Compound & Symmetry & System & Theory & Remark & Result \\
\hline
Ti(C$_2$H$_5$)I$_3$ on the γ-TiAl(110) surface terminated by Al & - & - & rev-vdW-DF2 & this method missed its lab check & formation energy relative to Ti(s), CH$_4$(g), HI(g) and H$_2$(g) -4.37 eV \\
the gas-phase dissociative electron attachment e⁻ + HNiPr2 → NHiPr⁻ + iPr & - & parent molecule: diisopropylamine & PBE0-D3(BJ)//ωB97X-D3(BJ) & not checked against measurements & thermochemical reaction threshold ΔE(0 K) 2.65 eV \\
low-density amorphous InGaZnO$_4$ (5.53 g/cm³) & - & Ga atom (bonded to 5 O at 1.86 to 2.23 Å), quenched structure 2, no defects & r2SCAN with semicore states & such values missed their lab check; a learned potential made the glass; the sign means little, as η is near 1 & ⁷¹Ga NMR quadrupolar coupling parameter C_Q -15.9 MHz \\
hydroxylated α-Al2O3(0001), with 15.3 bridging OH per nm² & - & gain peak (mostly the O-H stretch of hydrogen-bonded OH bonded to two Al; the 2nd highest in wavenumber of 3 such) in the infrared difference spectrum (after less before, reacting groups only, field normal to the surface, 20 cm-1 line width) of the step O-H* + MoF6 → O-MoF5* + HF, 1.4 nm² cell & r2SCAN+rVV10 & not checked against measurements; the product may have lower forms & IR intensity gain per cell, expressed as a single line of equal peak height 52 km/mol \\
unsupported 12-cation-layer (101) slab cleaved from ferroelectric o-Hf$_{0.5}$Zr$_{0.5}$O$_2$ (Pca21) & - & c as the polar axis, Hf and Zr alternating plane by plane, 37 Å² slab cell with 1 × (F replacing O on its negative face plus F⁻ added on its positive face) & r2SCAN+rVV10 & not checked against measurements & cation layer 1–2 spacing change vs. bulk (layer 1 at the positive polar face) -8.4 %; cation layer 2–3 spacing change vs. bulk (layer 1 at the positive polar face) 0.5 %; cation layer 3–4 spacing change vs. bulk (layer 1 at the positive polar face) 0.4 %; cation layer 4–5 spacing change vs. bulk (layer 1 at the positive polar face) -0.3 %; cation layer 5–6 spacing change vs. bulk (layer 1 at the positive polar face) -0.5 %; cation layer 6–7 spacing change vs. bulk (layer 1 at the positive polar face) 0.0 % \\
aqueous cleavage of the Si-N bond of SiF3-N(SiH3)2 (a cluster model of silicon nitride) by HO2⁻ (keeping its O-O bond) & - & 1 M etchant, 3 more waters treated explicitly, associative channel & ωB97M-V/SMD//B3LYP-D4 & this method missed its lab check & free energy of the Si–N bond-breaking transition state TS4 relative to the isolated reactants at 25 °C -50.3 kJ/mol; product-complex free energy at 25 °C, referenced to the free reactants -82.4 kJ/mol \\
amorphous InGaZnO_x (In/Ga/Zn molar ratio 1/3/2) & - & O atom (bonded to 2 Ga and 1 Zn; 3.47 Å from the defect) at an O vacancy holding two H (charge +2; as one H on metal and a hydroxyl; the missing O was bonded to 2 Ga and 1 Zn; nearest metals Ga at 1.7 Å, Zn at 1.9 Å, Ga at 2.5 Å, Ga at 3.1 Å and In at 3.5 Å) & r2SCAN & not checked against measurements; a learned potential made the glass; without the cell's charged background, about 0.2 eV higher per unit of positive charge; with the core hole its sign may differ & initial-state oxygen 1s core-electron binding energy minus its mean value in the film without defects 0.29 eV; initial-state O 1s core-level binding energy shift relative to the same atom in the defect-free structure -0.13 eV \\
an isolated pair of neutral P and Te atoms & - & lowest electronic state found, head-on collision, by centre-of-mass energy & scalar-relativistic PBE0 & not checked against measurements & classical turning point at 1000 eV 0.569 Å; classical turning point at 3000 eV 0.3827 Å \\
surface reaction CCHCHCHCHCC(ads) + O(ads) → CCHCHCCHCC(ads) + OH(ads) on Mo(110) & - & - & rev-vdW-DF2 & not checked against measurements & energy change of the surface reaction, each species adsorbed on its own 0.83 eV \\
Ge$_4$Se$_3$S & #2 & Cr in an interstitial position, ordered phase of the alloy & r2SCAN+rVV10 with HSE06 band edges & a lower state may be missing; unreliable, as a larger cell changes the relaxation energy greatly & lattice relaxation energy for electron capture by the +2 charge state 0.19 eV \\
amorphous SiO$_2$ with 4.1 OH/nm² & - & reaction O-H* + Si2Cl6 → O-SiCl3* + SiHCl3, 1.45 nm² supercell, gas pressure 10 Pa & transition-state theory on HSE06-D3(BJ)//r2SCAN+rVV10 & r2SCAN+rVV10 missed its lab check on sticking probabilities; a lower path may exist; one patch of a glass that a learned potential made; the slab has a lower form; with estimated vibrations & log10 of the net rate per site in s⁻¹ at 150 °C, for this reaction in the absence of competing ones -11.5; log10 of the net rate per site in s⁻¹ at 250 °C, for this reaction in the absence of competing ones -9.6; log10 of the net rate per site in s⁻¹ at 350 °C, for this reaction in the absence of competing ones -8.3; log10 of the net rate per site in s⁻¹ at 450 °C, for this reaction in the absence of competing ones -7.4 \\
polar orthorhombic (Pca21) HfO2 with Al on 3.12% of the cation sites and Nb on 3.12% of the cation sites & - & stress-free, one quasi-random Hf30AlNbO64 cell, single domain, axis 1 the long one and 3 along the polarization as counted from fluorite & HSE06 & not checked against measurements & piezoelectric strain coefficient d$_{33}$ -1.7 pm/V; piezoelectric strain coefficient d$_{31}$ -6.2 pm/V; piezoelectric strain coefficient d$_{32}$ -1.4 pm/V; piezoelectric strain coefficient d$_{15}$ -5.2 pm/V; piezoelectric strain coefficient d$_{24}$ 6.2 pm/V; thin-film piezoelectric coefficient d33,f along c, substrate-clamped -3.53 pm/V \\
Si-doped monoclinic HfO$_2$ (P21/c) with 12.5% of the cations substituted and the dopants clustered on neighboring sites & - & Hf$_{28}$Si$_4$O$_{64}$ cell at its equilibrium lattice parameters & LDA & the monoclinic phase is strongly distorted & mean static dielectric constant at fixed strain 19.0; smallest principal component of the clamped static dielectric tensor 15.4; intermediate principal value of the clamped static dielectric tensor 17.9; largest principal static ε$_r$ at constant strain 23.5 \\
diamond cubic Si & Fd-3m & N on Si's site next to interstitial C, charge -1, C1 symmetry, local vibrational mode: the 4th highest of 5 & r2SCAN & - & kinetic energy distribution (KED) fraction for the C atom in the defect 0.78; fraction of the mode's kinetic energy on a Si atom 1.96 Å from the defect's C atom 0.07; fraction of the mode's kinetic energy on a Si atom 2.00 Å from the defect's C atom 0.06; fraction of the mode's kinetic energy on a Si atom 1.75 Å from the defect's N atom 0.06; angular deviation from ⟨111⟩ of the motion of the carbon atom in the defect 16 deg \\
gas-phase dissociative ionization e⁻ + n-C3F7OCF=CF2 → CF2OCFCF2⁺ + C2F5 + 2 e⁻ & - & parent molecule: perfluoro(propyl vinyl ether) & ωB97M-V//ωB97X-D3(BJ) & - & thermochemical reaction threshold ΔE(0 K) 11.86 eV \\
CNH on the Al/Ni-terminated (110) surface of NiAl at an initial CN coverage of 6.4 nm⁻² & - & lateral cell area: 0.94 nm² & RPBE//rev-vdW-DF2 & the same calculation in rev-vdW-DF2 missed its lab check on clean surfaces; the layer rearranges into a higher form than its reference, and a lower one may exist & E$_{form}$ (ref. CH$_4$(g), NH$_3$(g), H$_2$(g)) 3.34 eV; shift in adsorption energy vs. the clean surface (positive if weaker) 0.46 eV \\
wurtzite AlN & P63mc & Mn on Al's site, in its lowest form at each charge & DD-r2SCAN & not checked against measurements & relaxation volume in charge state -1 with the Fermi level at the valence band maximum 6.5 Å3; ΔV$_{rel}$ (q = -1, E$_F$ = E$_C$) -0.5 Å3; dΔE_f/dε for (001) in-plane biaxial strain (positive in tension), q = -1, ε$_F$ = 0 at the VBM -240 meV/%; slope of defect formation energy vs. tensile strain, uniaxial stress along [100], charge -1, Fermi level at the valence band edge -85 meV/% \\
gas-phase dissociative electron attachment e⁻ + GeMe(OMe)2 → GeMe(OMe)⁻ + OCH3 & - & - & ωB97M-V//ωB97X-D3(BJ) & not checked against measurements & thermochemical reaction threshold ΔE(0 K) 1.71 eV \\
single gas-phase pair of neutral Ge and Au atoms & - & lowest electronic state found, relative to the separated-atom limit & scalar-relativistic PBE0 & not checked against measurements & potential energy of interaction with the atoms 1.4 Å apart 29.87 eV; potential energy of interaction with the atoms 1.5 Å apart 17.61 eV; potential energy of interaction with the atoms 1.6 Å apart 9.765 eV; potential energy of interaction with the atoms 1.8 Å apart 1.582 eV; potential energy of interaction with the atoms 2 Å apart -1.589 eV; potential energy of interaction with the atoms 2.2 Å apart -2.616 eV \\
amorphous Ta$_2$O$_5$ with 4.7 OH/nm² & - & HfI4 adsorbed, slab cell with a surface area of 1.27 nm² & r2SCAN+rVV10 & not checked against measurements; includes a surface proton's move; one patch of a glass that a learned potential made; the slab has a lower form & molecular adsorption energy, E(surface + molecule) − E(surface) − E(molecule) -2.59 eV \\
Al(CH$_3$)$_3$Cl* → Al(CH$_3$)$_3$* + Cl* on Ru(0001) & - & - & rev-vdW-DF2 & the barrier may be far too high, as the path may not begin at the reactant's lowest pose; further bonds break past the saddle & TS Al···Cl distance (bond cleavage) 2.91 Å; imaginary frequency of the transition state (magnitude, rigid slab) 47 cm⁻¹; total net Bader charge of the adsorbed species in the TS geometry -0.48 e; ZPVE correction to the forward barrier height -0.04 eV \\
amorphous In-Ga-Zn oxide (In:Ga:Zn = 1:2:1) & - & Ga atom (bonded to 4 O at 1.83 to 1.89 Å) (the lower in coupling of 2 such), defect-free, quenched sample 2 & r2SCAN & such values missed their lab check; a learned potential made the glass & ⁷¹Ga NMR quadrupolar coupling parameter C_Q -18.0 MHz; asymmetry parameter of the nuclear quadrupole interaction 0.65 \\
polar orthorhombic (Pca21) ZrO$_2$ with Gd on 6.25% of the cation sites and compensating vacancies on 1.56% of the O sites & - & (111) film with ε$_{xx}$ = ε$_{yy}$ = 0% in the film plane, one quasirandom Zr$_{30}$Gd$_2$O$_{63}$ supercell, monodomain, index 1 for the long axis, index 3 for the polarization direction relative to fluorite & r2SCAN+rVV10 & not checked against measurements & piezoelectric stress coefficient e$_{33}$ -1.08 C m⁻²; piezoelectric stress coefficient e$_{31}$ -0.73 C m⁻²; piezoelectric stress coefficient e$_{32}$ -1.63 C m⁻²; piezoelectric stress coefficient e$_{15}$ -0.03 C m⁻²; piezoelectric stress coefficient e$_{24}$ 0.86 C m⁻² \\
gaseous [Mo(OMe)4]2 & - & - & ωB97M-V//PBE0-D3(BJ) & spin-contaminated; a ground state's spin is unsure & multiplicity of the most stable spin state 1 \\